the transition state for diffusion of O into the Si/Ti-terminated C54-TiSi2(131) surface, axes a < b < c, the most weakly bound atom of an adsorbed layer of 5.4 O atoms/nm² (4 per cell), with the others left on the surface, between its most stable site on the surface and that up to 2.15 Å deep | rev-vdW-DF2 (remark: the saddle leads to a state with another adatom moved) | perpendicular height of oxygen measured from the outermost atoms of the clean surface: -0.47 Å | r(O–nearest Si): 1.75 Å | r(O–nearest Ti): 1.97 Å | minimum separation between this O and the remaining O adatoms: 2.58 Å | q<sub>Bader</sub>(O): -1.49 e